{"compound": "aqueous-phase [B(H3SiO4)2(OH)]", "system": "trigonal planar, singlet, ligand bound by 2 O, protonated at O ×6; ligand, in any protonation state: silicate", "method": "B3LYP-D4/C-PCM with no outer waters", "O-H bond length of the most positive H [Å]": 0.970, "zero-point energy [kJ/mol]": 305.7, "coordination number of B": 3}